Within PW6B95-D3(BJ)//ωB97X-D3(BJ), the gas-phase protolysis WH2Cp2 + CH3CH(CH3)OH → WH(CH3CH(CH3)O)Cp2 + H2 (remark: the same calculation in ωB97M-V missed its lab check on activation energies) is found to have a singlet TS enthalpy relative to isolated reactants (T = 298 K) of 223.9 kJ mol⁻¹.